Calculated properties

With SevenNet-0+D3(BJ) (machine-learned potential), we obtain for ZnSc2SiO6 (P21/c) ([100], [010] shear strain component = +0.75%) an E(ε) − E(0) of 0.138 meV/atom and a shear stress component of 0.575 GPa. With DFT (PBE), we obtain for PbYPS (P4/mmm) a cell length a of 4.106 Å, a c-axis lattice parameter of 5.835 Å, a calculated density of 6.063 g/cc, an average nearest-neighbor distance ⟨dNN⟩ of 2.903 Å, a minimum first-shell distance around S of 2.903 Å and a longest S–neighbour distance in the first coordination sphere of 2.917 Å. Calculations on NbHf3O8 (Cmmm) with DFT (PBE) (remark: doubtful) yield a density of states within about 0.4 eV of the Fermi energy of 0.341 states/eV per atom. Calculations on Pt2Ti2GeSi (Pmn21) (+1% [010] uniaxial strain) with MACE-MPA-0 (machine-learned potential) yield a mean atomic volume of 15.5 Å3/atom. With DFT (r2SCAN), we obtain for LaCa7 (P-6m2) (-3% (0001) biaxial strain, out-of-plane dimension fixed) a density of states within about 0.2 eV of the Fermi energy of 1.354 states/eV per atom, an E(ε) − E(0) of 12.65 meV/atom and an avg. in-plane stress (+ = tension) of -1.631 GPa. Calculations on HgIn (R-3m) (-2.25% biaxial strain in the (0001) plane, other dimensions held) with DFT (PBEsol) yield a density of states within about 0.2 eV of the Fermi energy of 0.426 states/eV per atom and a ⟨vF⟩ of 12.36 10⁵ m/s. With DFT (PBE), we obtain for Hg4SeTe3 (R3m) (uniaxial ε_[0001] = +1%, ε⊥ = 0) a calculated band gap Eg of 0.00 eV. With DFT (PBEsol), we obtain for Zr2CN (P4/mmm) (ordering with P4/mmm symmetry, 67% of pairs unlike) a density of states within about 0.4 eV of the Fermi energy of 0.253 states/eV per atom. In the lab, Co (hcp, P63/mmc) shows a saturation moment per atom of 1.71 μB. With DFT (PBE), we obtain for Co (cobalt) (Fd-3m) a magnetic moment per atom of 1.73 μB/atom. With DFT-LDA, we obtain for SnMoS4 (Cm) a heat of formation of -0.48 eV atom⁻¹. Calculations on Na6PBi (P-6m2) with WC yield a frequency of the lowest Γ-point optical mode (negative values denote imaginary frequencies) of 58.87 cm^-1. Calculations on a two-dimensional crystal of GeSb2Te4 (GST124) (uniaxial Δa/a0 = -1%, with a the shortest lattice vector) with DFT (PBE) yield an E(ε) − E(0) of 0.606 meV/atom and an in-plane uniaxial stress (+ tensile, − compressive) of -0.859 N/m.